According to DFT-PBEsol, tetragonal Hf2N2Te (001) (I4/mmm) has a WF of 4.74 eV.
According to DFT-HSE06, cubic palladium disulfide (Fd-3m) has a computed Eg^dir of 1.56 eV.